Relaxed structures from a DFT study of Cl on C's site next to N on C's site in SiC (P63mc)

They can include metastable forms and reference structures, such as a clean host or a free molecule. Learned potentials proposed many of the starting structures, and made any amorphous part.

A periodic cell (C198ClNSi200), relaxed in r2SCAN:
400
Lattice="15.3894 0 0 -7.6947 13.3276 0 0 0 20.1543" pbc="T T T"
Si 6.155 0.001 0.001
Si 9.234 0.001 0.003
Si 7.696 2.667 0.005
Si 10.772 2.667 -0.001
Si 6.158 5.332 0.001
Si 9.234 5.333 0.001
Si 7.696 7.997 -0.001
Si 0 10.662 -0.001
Si 3.079 10.661 0
C 0.002 0 1.881
C 3.08 0.002 1.884
C 6.158 0.003 1.89
C 9.238 0.004 1.892
C 12.314 0 1.885
C -1.536 2.668 1.882
C 1.546 2.668 1.88
C 4.624 2.668 1.888
C 7.702 2.668 1.895
C 10.776 2.669 1.888
C -3.077 5.337 1.884
C 0.005 5.337 1.88
C 3.085 5.335 1.884
C 6.162 5.333 1.891
C 9.238 5.333 1.892
C -4.617 8.001 1.885
C -1.536 8.003 1.88
C 1.544 8.001 1.883
C 4.622 7.998 1.888
C 7.699 7.998 1.89
C -6.155 10.665 1.886
C -3.077 10.666 1.886
C 0.003 10.665 1.886
C 3.082 10.663 1.888
C 6.159 10.662 1.887
Si 0.007 1.776 2.5
Si 3.088 1.778 2.508
Si 6.164 1.78 2.522
Si 9.241 1.781 2.526
Si 12.312 1.776 2.507
Si -1.536 4.448 2.499
Si 1.546 4.447 2.502
Si 4.624 4.445 2.517
Si 7.7 4.444 2.524
Si 10.776 4.444 2.518
Si -3.076 7.118 2.506
Si 0.004 7.118 2.502
Si 3.083 7.112 2.513
Si 6.161 7.11 2.52
Si 9.237 7.11 2.52
Si -4.616 9.779 2.516
Si -1.537 9.781 2.513
Si 1.542 9.778 2.515
Si 4.621 9.775 2.518
Si 7.699 9.775 2.519
Si -6.153 12.441 2.515
Si -3.075 12.443 2.516
Si 0.003 12.442 2.516
Si 3.08 12.44 2.517
Si 6.158 12.439 2.513
C 0.012 1.779 4.394
C 3.097 1.778 4.403
C 6.172 1.782 4.418
C 9.251 1.784 4.427
C 12.316 1.773 4.403
C 1.548 4.45 4.4
C 4.626 4.446 4.414
C 7.705 4.444 4.421
C 10.784 4.445 4.417
C -1.532 4.452 4.395
C -3.072 7.127 4.398
C 0.005 7.126 4.399
C 3.084 7.115 4.409
C 6.163 7.109 4.417
C 9.241 7.108 4.418
C -4.614 9.782 4.412
C -1.536 9.786 4.407
C 1.543 9.78 4.41
C 4.621 9.775 4.414
C 7.7 9.775 4.415
C -6.152 12.444 4.411
C -3.073 12.446 4.41
C 0.007 12.444 4.407
C 3.081 12.439 4.41
C 6.158 12.439 4.408
Si 0.001 0 5.028
Si 3.085 0.002 5.036
Si 6.165 0.003 5.034
Si 9.238 0.001 5.037
Si -1.537 2.661 4.98
Si 1.564 2.662 4.994
Si 4.635 2.669 5.04
Si 3.091 5.34 5.028
Si 6.166 5.332 5.044
Si 9.242 5.33 5.045
Si -3.072 5.356 5.008
Si 0.008 5.355 4.986
Si -4.613 8.008 5.033
Si -1.536 8.016 5.023
Si 1.548 8.007 5.029
Si 4.625 7.999 5.037
Si 7.702 7.997 5.041
Si -6.153 10.668 5.04
Si -3.076 10.672 5.035
Si 0.004 10.671 5.033
Si 3.082 10.665 5.035
Si 6.161 10.662 5.037
Si 4.618 13.322 5.031
Si 7.711 2.67 5.053
Si 10.793 2.67 5.053
C 3.082 0.01 6.921
C 6.166 0.002 6.916
C 9.236 0 6.92
C 15.383 0.008 6.916
C -1.527 2.667 6.877
C 1.565 2.668 6.897
C 4.635 2.668 6.925
C 7.727 2.668 6.944
C 3.09 5.34 6.917
C 6.17 5.328 6.932
C 9.251 5.323 6.937
C -3.063 5.379 6.888
C 0.011 5.359 6.896
C -4.611 8.012 6.921
C -1.529 8.022 6.913
C 1.545 8.005 6.921
C 4.626 7.997 6.926
C 7.705 7.994 6.929
C -6.154 10.673 6.928
C -3.076 10.676 6.923
C 0.004 10.671 6.92
C 3.08 10.663 6.925
C 6.16 10.661 6.925
C 4.614 13.323 6.918
C 10.831 2.674 6.967
Si 0.018 3.566 7.27
Si 13.837 0.886 7.545
Si 12.378 3.63 7.509
Si 1.564 6.237 7.543
Si 10.777 6.237 7.544
Si -1.531 6.259 7.533
Si 1.536 0.882 7.552
Si 4.632 0.887 7.558
Si 7.701 0.886 7.565
Si 10.77 0.872 7.567
Si 9.28 3.543 7.594
Si 3.107 3.567 7.555
Si 6.182 3.55 7.579
Si 4.636 6.221 7.561
Si 7.711 6.213 7.566
Si -3.076 8.905 7.553
Si 0.008 8.904 7.553
Si 3.09 8.889 7.556
Si 6.167 8.883 7.559
Si 9.237 8.896 7.558
Si 4.62 11.543 7.557
Si -4.615 11.563 7.571
Si -1.536 11.559 7.559
Si 1.54 11.551 7.561
Si 7.693 11.558 7.559
N 12.663 3.868 9.215
C 10.699 0.748 9.443
C 1.509 0.85 9.419
C 4.651 0.867 9.434
C 13.774 0.904 9.428
C 3.142 3.598 9.424
C 10.799 6.225 9.437
C -1.514 6.32 9.437
C 1.57 6.254 9.447
C -3.081 8.907 9.448
C 7.693 0.875 9.461
C 6.201 3.539 9.469
C 9.34 3.508 9.496
Cl 0.047 3.564 9.454
C 4.638 6.219 9.455
C 7.728 6.199 9.459
C 0.011 8.901 9.45
C 3.095 8.883 9.451
C 6.171 8.874 9.453
C 9.236 8.895 9.451
C -1.538 11.547 9.455
C 1.523 11.512 9.457
C 4.615 11.511 9.452
C -4.614 11.562 9.461
C 7.679 11.572 9.452
Si -3.027 5.399 10.026
Si 3.094 0.045 10.114
Si 15.353 0.038 10.07
Si 4.624 2.624 10.116
Si 7.734 2.648 10.097
Si 3.106 5.332 10.083
Si 6.179 5.313 10.083
Si 9.275 5.303 10.086
Si -4.615 8.01 10.072
Si 1.559 8.038 10.082
Si 4.635 7.991 10.08
Si 7.71 7.985 10.078
Si -1.538 8.074 10.082
Si 3.073 10.65 10.081
Si -6.156 10.684 10.076
Si -3.088 10.68 10.079
Si -0.009 10.66 10.084
Si 6.162 10.652 10.078
Si -1.537 13.321 10.082
Si 1.491 13.27 10.09
Si 4.572 13.271 10.074
Si 13.098 2.47 10.223
Si 0.013 5.642 10.167
Si 2.136 2.336 10.324
Si 10.758 2.424 10.256
C 12.3 5.309 11.917
C 15.369 0.016 11.956
C 1.498 2.69 12.022
C 4.656 2.682 12.002
C 7.689 2.652 11.984
C 13.777 2.682 11.965
C 3.08 5.33 11.967
C 6.162 5.333 11.971
C 9.234 5.326 11.972
C -0.008 5.354 11.974
C -1.546 8.004 11.968
C 1.54 8.002 11.969
C 4.618 7.995 11.967
C 7.695 7.994 11.966
C 10.767 7.998 11.96
C -3.081 10.656 11.968
C -0.01 10.654 11.974
C 3.072 10.656 11.97
C 6.15 10.661 11.966
C 9.22 10.663 11.964
C -4.62 13.281 11.998
C -1.55 13.321 11.977
C 1.514 13.307 11.986
C 4.592 13.319 11.973
C 10.685 2.628 12.105
Si 3.093 1.763 12.537
Si -0.04 1.798 12.572
Si 6.154 1.777 12.616
Si 12.258 1.762 12.649
Si -1.562 4.44 12.587
Si 1.539 4.446 12.602
Si 4.632 4.438 12.608
Si 7.69 4.431 12.603
Si 10.749 4.425 12.607
Si -3.09 7.104 12.58
Si -0.005 7.139 12.616
Si 3.081 7.108 12.599
Si 6.159 7.105 12.596
Si 9.23 7.105 12.595
Si -4.625 9.781 12.593
Si -1.551 9.777 12.605
Si 1.533 9.777 12.605
Si 4.614 9.772 12.598
Si 7.69 9.772 12.593
Si -6.165 12.439 12.598
Si -3.088 12.425 12.612
Si -0.019 12.426 12.612
Si 3.058 12.429 12.61
Si 6.142 12.44 12.595
Si 9.177 1.748 12.661
C -0.02 1.78 14.478
C 3.079 1.771 14.481
C 6.151 1.768 14.51
C 9.204 1.755 14.542
C 12.298 1.763 14.528
C -1.546 4.443 14.483
C 1.534 4.45 14.492
C 4.613 4.444 14.501
C 7.692 4.435 14.501
C 10.771 4.439 14.501
C -3.084 7.099 14.479
C -0.005 7.111 14.498
C 3.075 7.109 14.493
C 6.154 7.105 14.493
C 9.23 7.104 14.491
C -4.624 9.773 14.49
C -1.547 9.769 14.498
C 1.533 9.771 14.498
C 4.612 9.771 14.494
C 7.69 9.771 14.491
C -6.17 12.441 14.494
C -3.081 12.433 14.505
C -0.012 12.428 14.507
C 3.066 12.434 14.505
C 6.146 12.437 14.492
Si 3.072 0.006 15.108
Si 15.379 0.004 15.109
Si 1.539 2.658 15.093
Si 4.605 2.657 15.113
Si 7.678 2.658 15.139
Si 10.755 2.655 15.129
Si 13.842 2.662 15.117
Si -0.004 5.328 15.114
Si 3.076 5.331 15.118
Si 6.153 5.328 15.119
Si 9.229 5.328 15.118
Si 12.306 5.327 15.116
Si -1.549 7.995 15.115
Si 1.539 7.997 15.119
Si 4.616 7.995 15.115
Si 7.691 7.995 15.114
Si 10.767 7.995 15.109
Si -3.086 10.661 15.119
Si -0.009 10.656 15.123
Si 3.073 10.658 15.121
Si 6.152 10.66 15.113
Si 9.226 10.665 15.112
Si -1.547 13.322 15.128
Si 1.524 13.312 15.14
Si 4.608 13.316 15.13
C 15.383 0.002 17.002
C 1.534 2.665 16.994
C 4.614 2.665 17.008
C 7.687 2.666 17.023
C 10.765 2.664 17.016
C 13.846 2.667 17.006
C -0.004 5.331 17.002
C 3.076 5.331 17.007
C 6.154 5.33 17.009
C 9.231 5.33 17.008
C 12.309 5.33 17.004
C -1.544 7.994 17.003
C 1.537 7.995 17.006
C 4.616 7.995 17.005
C 7.693 7.995 17.004
C 10.771 7.995 17
C -3.082 10.66 17.008
C -0.004 10.658 17.011
C 3.075 10.658 17.01
C 6.153 10.661 17.004
C 9.23 10.662 17.002
C -4.621 13.326 17.004
C -1.542 13.325 17.016
C 1.533 13.319 17.024
C 4.612 13.322 17.015
Si 1.536 0.889 17.627
Si 4.612 0.888 17.635
Si 7.69 0.887 17.646
Si 10.768 0.885 17.642
Si 13.847 0.888 17.633
Si -0.001 3.552 17.628
Si 3.074 3.551 17.629
Si 6.15 3.554 17.642
Si 9.228 3.554 17.643
Si 12.307 3.553 17.635
Si -1.542 6.218 17.632
Si 1.538 6.218 17.632
Si 4.616 6.219 17.635
Si 7.693 6.219 17.636
Si 10.769 6.219 17.633
Si -3.082 8.885 17.633
Si -0.003 8.883 17.634
Si 3.078 8.883 17.636
Si 6.155 8.884 17.633
Si 9.231 8.886 17.631
Si -1.543 11.549 17.639
Si 1.536 11.545 17.644
Si 4.615 11.546 17.639
Si -4.621 11.552 17.632
Si 7.692 11.552 17.63
C 1.538 0.89 19.525
C 4.616 0.889 19.532
C 7.695 0.889 19.539
C 10.772 0.889 19.536
C 13.85 0.889 19.529
C 0.001 3.555 19.526
C 3.078 3.555 19.527
C 6.156 3.556 19.537
C 9.233 3.556 19.537
C 12.311 3.556 19.53
C -1.539 6.221 19.528
C 1.54 6.22 19.527
C 4.619 6.22 19.531
C 7.696 6.221 19.533
C 10.772 6.221 19.529
C -3.079 8.886 19.529
C 0 8.885 19.528
C 3.08 8.884 19.531
C 6.157 8.885 19.53
C 9.233 8.886 19.528
C 1.539 11.549 19.538
C 4.617 11.549 19.533
C -4.618 11.551 19.529
C -1.539 11.551 19.534
C 7.694 11.551 19.527
Si 0.001 0 20.146
Si 3.077 0.001 20.148
Si -1.538 2.667 20.145
Si 1.541 2.666 20.144
Si -3.079 5.333 20.148
Si 0.001 5.333 20.144
Si 3.081 5.332 20.147
Si -4.618 7.999 20.15
Si -1.539 7.999 20.147
Si 1.541 7.998 20.148
Si -6.156 10.663 20.15
Si 12.312 -0.001 20.151
Si 4.618 2.667 20.152
Si 4.62 7.997 20.152
Si -3.079 10.664 20.151
Si 6.157 10.662 20.152
